{"formula": "tetragonal rutile tin(IV) oxide", "case": "point defect C_Sn, neutral, off-site C, vacancy–interstitial-like, directionally averaged", "xc": "r2SCAN + T-matrix and Boltzmann transport", "remark": "this method missed its lab check", "phononic thermal conductivity at room temperature with 1 × 10¹⁷ defects per cubic centimeter [W/(m·K)]": 47.1, "phonon heat conductivity for 1 × 10¹⁸ defects per cubic centimetre at room temperature [W/(m·K)]": 46.4, "lattice heat conductivity for 1 × 10¹⁹ defects per cubic centimeter at room temperature [W/(m·K)]": 41.2, "κ_latt(300 K) at a defect concentration of 1×10²⁰ cm⁻³ [W/(m·K)]": 24.0, "κph (T = 300 K, n_def = 1 × 10²¹ cm⁻³) [W/(m·K)]": 8.78}
{"formula": "gas-phase dissociative ionization e⁻ + GeCpCl3 → GeCpCl2⁺ + Cl + 2 e⁻", "xc": "B2GP-PLYP-D3(BJ)//ωB97X-D3(BJ)", "remark": "not checked against measurements", "thermodynamic threshold (T = 0 K) [eV]": 10.96}
{"formula": "amorphous TiO₂ with 4.1×10¹⁴ OH/cm²", "case": "reaction BuPO3H2* → BuPO3H2 at a full inhibitor layer of butylphosphonic acid (bound by BuPO3H2 + OH* → PC4H10O3* + H2O; 3.4 per nm²), 1.46 nm² supercell", "xc": "transition-state theory on r2SCAN+rVV10", "remark": "this method missed its lab check on layers' densities and losses; from a constrained structure, not a true saddle; one patch of a glass that a learned potential made; with estimated vibrations", "Arrhenius activation energy for the forward reaction (250 °C) [eV]": 0.10, "forward log10 A (A in s⁻¹, 250 °C)": 13.5, "log10 of the first-order rate constant of the forward reaction in s⁻¹ at 250 °C": 12.5}
{"formula": "Os", "sg": "P63/mmc", "case": "free-standing 1.19 nm thick (10-10) film, 10 atomic layers, both faces Os-terminated and cut 0.79 Å above the next layer, 300 K, current along [1-210]", "xc": "DFT-r2SCAN", "remark": "not checked against measurements; magnetic here, unlike the bulk, perhaps spuriously; functionals differ widely on its moments", "ballistic conductance per width G/W at -0.2 eV relative to the Fermi level [G₀/nm]": 18.4, "ballistic conductance per width G/W at -0.1 eV relative to the Fermi level [G₀/nm]": 19.2, "ballistic conductance per width G/W at +0.1 eV relative to the Fermi level [G₀/nm]": 20.0, "ballistic conductance per width G/W at +0.2 eV relative to the Fermi level [G₀/nm]": 19.5}
{"formula": "gas-phase reaction Cu(hfac)2 + H2 → CuH(hfac) + Hhfac", "case": "hfac: hexafluoroacetylacetonato", "xc": "ωB97M-V//PBE0-D3(BJ)", "remark": "not checked against measurements; the saddle lies below the separated products; oxidative addition wasn't searched", "HTS − ΣH(separated reactants) at 298 K, one step [kJ/mol]": 131.9, "one-step Gibbs free energy barrier at 298 K and 1 bar relative to the separated reactants [kJ/mol]": 160, "one-step Gibbs free energy barrier at 500 K and 1 bar relative to the separated reactants [kJ/mol]": 181, "one-step Gibbs free energy barrier at 700 K and 1 bar relative to the separated reactants [kJ/mol]": 203}
{"formula": "a-WO₃ (4.1 OH/nm², model of W native oxide) vs. a-SiO₂ (4.1 OH/nm²)", "case": "initial uptake of tricarbonyl(trimethylenemethane)ruthenium after the inhibitor trimethoxy(propyl)silane (100 Pa; a full layer wherever it stays), P_prec = 10 Pa", "xc": "transition-state theory on r2SCAN+rVV10 (no better than guessing on published processes)", "remark": "this method missed its lab check on sticking probabilities; first steps on ideal surfaces, not a film's selectivity; one patch of a glass that a learned potential made; the reference surface relaxed to a lower form; the slab has a lower form; this approach missed its lab check on selectivity; uptake on oxidised W is rough", "log10 of the uptake rate on oxidised W over that on SiO₂ at 150 °C": -7.3}
{"formula": "polar orthorhombic (Pca21) Hf0.5Zr0.5O2 with Sr on 3.12% of the cation sites and compensating vacancies on 1.56% of the O sites", "case": "(111) film at 0% biaxial strain, one quasi-random Zr16Hf15SrO63 cell", "xc": "DFT-r2SCAN", "remark": "not checked against measurements", "εr^S (static, mean)": 23.9, "static dielectric constant normal to the film at fixed strain": 24.2, "average ion-clamped dielectric constant ε∞": 4.82, "static dielectric constant along the long a axis at fixed strain": 20.8, "low-frequency dielectric constant along [010], clamped cell": 25.3, "static k value along the polar c axis at fixed strain": 25.5}
{"formula": "surface reaction CH₂N* → HCN* + H* on the Al-terminated γ-TiAl(110) surface", "xc": "optB88-vdW//rev-vdW-DF2", "remark": "the same calculation in rev-vdW-DF2 missed its lab check", "Ea from the adsorbed reactant [eV]": 0.66}
{"formula": "WOI₂ adsorbed on the Si-terminated (112) surface of tetragonal WSi₂", "xc": "rev-vdW-DF2", "remark": "the surface itself rearranges; some starts fell apart, so it may be short-lived", "ΔZPVE on adsorption [eV]": 0.04, "net Bader charge of the adsorbate [e]": -1.55, "ΔWF on adsorption, 1.24 nm² per adsorbate [eV]": 0.12, "highest adsorbate normal-mode frequency (harmonic approximation) [cm-1]": 604}
{"formula": "gas-phase dissociative ionization e⁻ + SiF3(NEt2) → SiF2(NEt2) + F⁺ + 2 e⁻", "xc": "ωB97M-V//ωB97X-D3(BJ)", "remark": "not checked against measurements", "thermodynamic threshold (T = 0 K) [eV]": 24.45}
{"formula": "molybdenum mononitride", "sg": "Pnma", "case": "vacancy-mediated Ni diffusion, substituting for Mo, with an Mo vacancy partner, cell setting b < c < a", "xc": "PBEsol on r2SCAN geometries", "remark": "not checked against measurements; the perfect host can distort, which makes this less sure; activation energies built on it missed their lab check", "migration barrier Em (∥ [010]) [eV]": 2.56, "upper limit on the migration energy for diffusion in all three dimensions [eV]": 3.04, "highest saddle-point energy for solute jumps, relative to the most stable solute–vacancy pair [eV]": 0.92}
{"formula": "amorphous In-Ga-Zn oxide (In:Ga:Zn = 1:1:2)", "case": "In atom (with a share of the trapped electrons; neighbours O at 2.17, 2.19, 2.23 and 2.28 Å; nearest metal Zn at 2.66 Å; 1.89 Å from the defect) at an O vacancy (charge 0; the missing O was bonded to 1 In, 1 Ga and 2 Zn; nearest metals Zn at 1.6 Å, In at 1.9 Å, Zn at 2.3 Å, Ga at 2.5 Å and Zn at 3.2 Å)", "xc": "LAK ΔSCF on r2SCAN geometries", "remark": "not checked against measurements; a learned potential made the glass; it may ionize in a larger cell; includes a lasting rearrangement of the glass", "In 3d chemical shift in binding energy, referenced to the average of all In sites in the defect-free film [eV]": -0.58}
{"formula": "ion-pair process e⁻ + Mo(CO)(NH₃) → [Mo(CO)]⁻ + [NH₃]⁺ + e⁻ (gas phase)", "xc": "ωB97M-V//ωB97X-D3(BJ)", "remark": "not checked against measurements; a ground state's spin is unsure; spin-contaminated", "thermodynamic threshold (T = 0 K) [eV]": 10.36}
{"formula": "Mo(110)/a-Al₂O₃/Mo(110) (+6.2 O/nm²)", "case": "O atom (bonded to 1 Nb at 2.04 Å and 3 Mo at 2.09 to 2.16 Å; bonded to the added Nb; 1.3 Å outside the electrode's outer plane) at Nb on Al's site (2.1 Å into the amorphous Al2O3 from the electrode's outer plane) in a stack", "xc": "PBEsol ΔSCF on r2SCAN geometries", "remark": "atoms' shifts narrowly missed their lab check; one small model of the interface; the stack has a lower, rebuilt form", "O 1s binding energy shift with respect to the same atom without the defect [eV]": 0.22, "initial-state contribution to the O 1s core-level shift relative to the same atom without the defect [eV]": 0.50, "final-state (screening) contribution to the O 1s binding energy shift relative to the same atom in the defect-free structure [eV]": -0.28}
{"formula": "amorphous oxide with a metal composition of In:Ga:Zn = 3:1:1", "case": "Zn atom (bonded to 4 O; 2.50 Å from the defect) at interstitial H (charge -1; as a hydroxyl; nearest metals Zn at 2.5 Å, Ga at 2.5 Å, Zn at 2.5 Å, In at 2.6 Å and In at 2.8 Å)", "xc": "HSE06 on r2SCAN geometries", "remark": "such values missed their lab check; a learned potential made the glass; it may ionize in a larger cell; metals trap two of the electrons, and in HSE06 such forms are almost never as stable as charge +1; includes a lasting rearrangement of the glass", "C_Q(⁶⁷Zn) [MHz]": -28.1}
{"formula": "gas-phase reaction SiMe(OMe)3 + NH3 → SiMe(NH2)(OMe)2 + MeOH", "xc": "transition-state theory on CCSD(T)//PBE0-D3(BJ)", "remark": "not checked against measurements; the barrier from the reactants' complex may be much higher", "log10 of the rate per molecule in s⁻¹ at a co-reactant partial pressure of 100 Pa and 200 °C": -13.1, "log10 of the rate per molecule in s⁻¹ at a co-reactant partial pressure of 100 Pa and 300 °C": -10.4, "log10 of the rate per molecule in s⁻¹ at a co-reactant partial pressure of 100 Pa and 400 °C": -8.6}
{"formula": "ruthenium thermal ALD on the Ru(0001) surface by alternating Ru(CHD)(CO)₃ and O₃ pulses", "case": "doses: 10 Pa for 2 s then 100 Pa for 10 s, with 5 s purges, chd: 1,3-cyclohexadiene", "xc": "a mean-field microkinetic model on r2SCAN+rVV10//rev-vdW-DF2 (worse than guessing on published processes)", "remark": "this model missed its lab check; the model has no sink for the precursor's carbon, so any that stays limits growth; self-limited growth, with solid RuO2 favoured", "net GPC (Ru, 100 °C) [atoms/nm²]": 4.0}
{"formula": "InGaZnO₄ in a low-density amorphous state at 5.53 g/cm³", "case": "Zn atom (bonded to 4 O; 2.36 Å from the defect) at an O vacancy holding two H (charge +2; as one H on metal and a hydroxyl; the missing O was bonded to 1 Ga and 2 Zn; nearest metals Ga at 2.1 Å, Zn at 2.2 Å, Zn at 2.5 Å, Zn at 3.3 Å and Ga at 3.9 Å)", "xc": "DFT-r2SCAN", "remark": "not checked against measurements; a learned potential made the glass; without the cell's charged background, about 0.2 eV higher per unit of positive charge; with the core hole its sign may differ", "initial-state Zn 1s core-level binding energy shift relative to the Zn average in the defect-free film [eV]": -0.37, "defect-induced initial-state shift in the Zn 1s binding energy of the same atom [eV]": 0.09}
{"formula": "reaction Mo((CH3)3CN)2(N(CH3)2)2* → Mo(CH3C(CH2)(CH3)N)((CH3)3CN)(N(CH3)2)2* + H* on Mo(111)", "xc": "RPBE//rev-vdW-DF2", "Ea from the adsorbed reactant [eV]": 0.60, "ETS − E(gas-phase reactant) [eV]": 0.26}
{"formula": "free-standing (100) slab of tetragonal (P42/nmc) ZrO₂ with 8 cation layers", "case": "planes indexed using lattice constants 3.6, 3.6, 5.2 Å, after adsorption of 3 HCl on each face of the 37 Å² cell", "xc": "r2SCAN+rVV10", "remark": "not checked against measurements", "mean interplanar spacing of cation planes 1 and 2 over both film surfaces, indexed from each surface inwards [Å]": 1.598, "mean interplanar spacing of cation planes 2 and 3 over both film surfaces, indexed from each surface inwards [Å]": 1.918, "mean interplanar spacing of cation planes 3 and 4 over both film surfaces, indexed from each surface inwards [Å]": 1.755, "mean interplanar spacing of cation planes 4 and 5 over both film surfaces, indexed from each surface inwards [Å]": 1.830}
{"formula": "Lu(C₅H₅)₃(s)", "case": "molecular crystal, space group P212121, 4 formula units per primitive cell, hypothetical packing copied from the Yb analogue", "xc": "rev-vdW-DF2", "remark": "this method missed its lab check on differences between like compounds", "ΔZPE of sublimation [kJ/mol]": -3.7}
{"formula": "cleavage of the AlBr–Br bond in gas-phase AlBr₂", "xc": "PBE0-D3(BJ)//ωB97X-D3(BJ)", "remark": "not checked against measurements", "BDE(0 K) [eV]": 2.50}
{"formula": "Si(100)-p(2×2) (clean, buckled dimers)", "case": "C atom (bonded to 2 H, O and C) of intact adsorbed EtOH, surface coverage 0.85 nm⁻²", "xc": "PBEsol ΔSCF on r2SCAN+rVV10 geometries", "remark": "not checked against measurements; less sure, as electrons probably drifted into a level that the hole pulls down", "core-level C 1s binding-energy shift (relative to C bonded to 2 H, O and C in gaseous EtOH) [eV]": -0.20}
{"formula": "COH(ads) → OH(ads) + C(ads) on mixed-terminated (Al/Sc) Al₃Sc(111)", "xc": "rev-vdW-DF2", "remark": "this method missed its lab check; no saddle, as the path falls straight to the products", "barrier along the proposed path, relative to the adsorbed reactant [eV]": 0.47}